Simulation summary

bare GaN(10-10) surface, neutral O atom on N's site, A = 1.32 nm² per surface cell by r²SCAN+rVV10 (remark: this method missed its lab check; the dopant has lost some of that site's bonds; the reference has a trapped carrier, so it depends on that one's depth) → segregation energy from the sixth atomic layer to the third atomic layer (negative if favourable) -0.66 eV